Simulation summary

LaZnPt4 (Cmmm, no. 65) / DFT (PBEsol) (remark: doubtful: the cell and its end members may not have kept one structure) / mixing energy relative to LaZn5 and LaPt5 in the P6/mmm structure: -157.4 meV atom⁻¹